DLPNO-CCSD(T)/CBS//B3LYP-D4 plus ωB97M-V/SMD solvation gives the aqueous cleavage of the Si-O bond of Si(CH3)2-O in the ring Si(CH3)2O(SiH2O) (a cluster model of a low-k organosilicate) by OH⁻ (direct reaction in 1 M etchant without forming an adduct, 3 extra explicit solvent waters) (remark: this method missed its lab check) a maximum Gibbs energy rise from the reactants or any minimum to a later transition state at 25 °C of 39.8 kJ mol⁻¹ and a log10(k_Eyring/s⁻¹) per bond at 25 °C with 1 mol/L etchant of 5.8.

HSE06 on r²SCAN geometries predicts that a Zn atom (bonded to 4 O; 2.10 Å from the defect) at an O vacancy (charge +2; the missing O was bonded to 2 In and 1 Zn; nearest metals Zn at 2.1 Å, In at 2.4 Å, In at 2.8 Å, Zn at 3.1 Å and Zn at 3.1 Å) in amorphous phase of In-Ga-Zn-O with 2:1:3 cation stoichiometry (remark: such values missed their lab check; a learned potential made the glass; includes a lasting rearrangement of the glass) has a ⁶⁷Zn quadrupolar coupling constant C_Q of -14.5 MHz.